Calculated properties

formula, space group, case, method, remark, result
"EtI adsorbed on 4H-SiC(0001), with one OH on each top Si atom", -, "undissociated, 1.02 molecules/nm²", r²SCAN+rVV10, not checked against measurements; an idealized termination, adsorption energy (negative if bound) -0.37 eV
Ru(PF3)2* dissociation into Ru(PF3)* and PF3* on Ru(0001), -, -, harmonic transition-state theory on r²SCAN+rVV10//rev-vdW-DF2, the same calculation in rev-vdW-DF2 missed its lab check on barriers; an earlier saddle may be higher, log10 of the forward rate constant in s⁻¹ (200 °C) 7.4; log10 of the forward rate constant in s⁻¹ (300 °C) 8.3; log10 of the forward rate constant in s⁻¹ (400 °C) 8.9
W-Al compound WAl5, P6322, "(10-12) surface plane, outer planes as cut: Al2/Al2/AlW/Al2 at depths of 0.0/0.5/1.0/1.5 Å", r²SCAN+rVV10//rev-vdW-DF2, not checked against measurements, surface energy (at mid-range chemical potentials) 2.0 J/m2
Pb-doped antipolar orthorhombic Pbca HfO2 with 9.38% Pb on the cation sites and 4.69% charge-compensating O vacancies on the O sites, -, "relaxed lattice parameters and positions (zero stress), one Hf29Pb3O61 SQS, no configurational averaging", HSE06 on r²SCAN+rVV10 geometries, not checked against measurements, energy relative to the polar Pca21 phase -5.9 meV per formula unit
bulk solid phase of NiCl2, R-3m, "etch reaction NiCl2(s) + H(Me2amd)(g) → NiCl(Me2amd)(g) + HCl(g) (Me2amd = N,N'-dimethylacetamidinate)", RPBE//r²SCAN+rVV10, only r2SCAN+rVV10 has a lab check's verdict, overall reaction energy per atom removed 1.12 eV
IrAl, Pm-3m, "free-standing 1.95 nm thick (100) film, 13 atomic layers, both faces Al-terminated, 300 K, current along [011]", PBEsol on rescaled r²SCAN geometries, not checked against measurements; the relaxation wasn't fully converged, ballistic conductance per width 10.4 G₀/nm; ballistic conductance per cross-sectional area 0.414 ×10¹⁵ S/m²; ratio to the bulk's ballistic conductance per area 1.29; ratio to the bulk's conductivity (at the same constant relaxation time) 0.999; share of the ballistic conductance in the majority spin channel 58 %
gas-phase reaction GeH2(SMe2) → GeH2 + Me2S, -, -, a collision-limit estimate on r²SCAN-D4//PBE0-D3(BJ), not checked against measurements, log10 of an upper bound on the high-pressure rate constant in s⁻¹ (200 °C) 4.4; log10 of an upper bound on the high-pressure rate constant in s⁻¹ (300 °C) 6.6; log10 of an upper bound on the high-pressure rate constant in s⁻¹ (400 °C) 8.1
wet-etch step in which aqueous F⁻ breaks the Si-C bond of the SiC or SiCO model cluster Si(OH)3-CH2SiH3, -, "plus 6 explicit H2O, etchant conc. 1 M, proceeding associatively", ωB97M-V/SMD//B3LYP-D4, this method missed its lab check, "Gibbs energy barrier at 25 °C (largest rise from the reactants or any minimum reached first) 132.1 kJ/mol; log10 of the Eyring rate per bond in s⁻¹ (25 °C, 1 mol/L of etchant) -10.4; log10 of the second-order Eyring rate constant per bond in L mol⁻¹ s⁻¹ (25 °C, dilute limit) -9.9"
H/AlN(000-1), -, "reaction In(CH3)3(g) + H* → In(CH3)2* + CH4(g) (exchange with a surface group; the molecule's C atom bonds to the surface group's H atom, and the rest of the molecule stays on the surface) at a surface N atom, H-covered to 0.75 monolayer, 1.00 nm² periodic surface cell", ωB97M-V//r²SCAN+rVV10, not checked against measurements, "adsorption energy before reaction (negative if bound) -1.83 eV; reaction energy (from the separated reactants to the separated products) -1.32 eV; reaction energy (from the separated reactants to the adsorbed products, before desorption) -1.54 eV; desorption energy of the gaseous product 0.22 eV"
Ge, -, point defect Ir_Ge, r2SCAN, -, "distance from the Ir atom to its nearest neighbour, Ge (charge +1) 2.40 Å; displacement of the Ir atom from the lattice site (charge +1) 0.07 Å; distance from the Ir atom to its nearest neighbour, Ge (charge -1) 2.34 Å; displacement of the Ir atom from the lattice site (charge -1) 0.21 Å"
Mg-doped monoclinic ZrO2 (P21/c) with Mg on 3.12% of cation sites and charge-compensating vacancies on 1.56% of O sites, -, "epitaxially strained to the (001) plane of the polar phase at 0% biaxial strain, in its own lowest-energy orientation, single Zr31MgO63 SQS", r²SCAN+rVV10, not checked against measurements, shortest edge of the pseudocubic cell 5.059 Å; middle edge of the pseudocubic cell 5.261 Å; longest edge of the pseudocubic cell 5.287 Å
an isolated pair of neutral Ne and Co atoms, -, "lowest electronic state found, relative to the separate atoms", scalar-relativistic LDA, not checked against measurements, interaction energy (1 Å apart) 39.71 eV; interaction energy (1.1 Å apart) 23.75 eV; interaction energy (1.2 Å apart) 14.10 eV; interaction energy (1.3 Å apart) 8.312 eV; interaction energy (1.4 Å apart) 4.836 eV; interaction energy (1.5 Å apart) 2.868 eV
amorphous Al2O3 with 7.2×10¹⁴ OH/cm², -, "reaction OH* + benzotriazole → C6H4N3* + H2O, in-plane cell area 1.11 nm², pressure of the gas 10 Pa", transition-state theory on HSE06-D3(BJ)//r²SCAN+rVV10, r2SCAN+rVV10 missed its lab check on sticking probabilities; a higher saddle may lie on the way; includes a surface proton's move; one patch of a glass that a learned potential made; other bonds change too; the slab has a lower form, "log10 of the net rate per site in s⁻¹, ignoring competing reactions (150 °C) 3.7; log10 of the net rate per site in s⁻¹, ignoring competing reactions (250 °C) 4.3; log10 of the net rate per site in s⁻¹, ignoring competing reactions (350 °C) 4.3; log10 of the net rate per site in s⁻¹, ignoring competing reactions (450 °C) 4.1"
ZrF3-NHZr(OH)3 in an aqueous medium, -, "reactant state, dash marks the bond to be attacked", ωB97M-V/SMD//B3LYP-D4, -, Zr-N Wiberg bond order (bond to the leaving group) 1.05; intrinsic atomic orbital charge on the central Zr 1.94 e; intrinsic atomic orbital charge on the leaving N -1.04 e; HOMO energy -9.809 eV; LUMO energy (may be a diffuse state) 0.483 eV
amorphous In-Ga-Zn oxide (In:Ga:Zn = 1:3:2), -, "Ga atom (neighbours O at 1.86, 1.88, 1.88 and 1.94 Å; nearest metal Ga at 3.04 Å; 3.99 Å from the defect) at an O vacancy holding one H (charge 0; as H on metal; the missing O was bonded to 1 Ga and 3 Zn; nearest metals Zn at 1.4 Å, Ga at 1.8 Å, Ga at 3.2 Å, Zn at 3.4 Å and Ga at 3.6 Å)", r2SCAN, not checked against measurements; a learned potential made the glass; this method's Ga and In couplings were 30 to 70% too small in two measured radicals; the isotropic part lacks core polarization; this form is never the stable one in HSE06, isotropic ⁶⁹Ga hyperfine coupling 50.7 MHz; principal ⁶⁹Ga hyperfine value (smallest in size) 48.7 MHz; principal ⁶⁹Ga hyperfine value (middle in size) 49.2 MHz; principal ⁶⁹Ga hyperfine value (largest in size) 54.0 MHz
Rh(CH2CHCH2)(CO)2 + SiH2Cl2 → RhCl(CO)2 + SiH2ClCH2CHCH2 ligand-exchange transition state in the gas phase, -, step 2 of 2 along the singlet reaction coordinate, ωB97X-D3(BJ), -, Si-C distance (bond that the reaction forms) 2.06 Å; Si-C Mayer bond order (bond that the reaction forms) 0.75